Computed values

We ran r²SCAN+rVV10 on (0001)-oriented wurtzite Al₀.₇₅Y₀.₂₅N between short-circuited silicon-terminated CoSi₂(111) electrodes (8 cation planes thick, ordered alloy with zigzag chains of the rarer cation, fluorite-type CoSi2 strained to fit the film, abrupt single-domain model, at the interface that the polarization points toward) (remark: not checked against measurements; an electrode reconstructed) and found that its number of contacts from film Y to electrode Si, normalized by interface area is 10.7 per nm², its length of the shortest contact between yttrium in the film and silicon in the electrode is 2.99 Å, its mean contact distance between the film's yttrium and the electrode's silicon atoms is 3.14 Å, its number of contacts from film Y to electrode Co, normalized by interface area is 8.1 per nm², its length of the shortest contact between yttrium in the film and cobalt in the electrode is 3.32 Å and its mean contact distance between the film's yttrium and the electrode's cobalt atoms is 3.35 Å.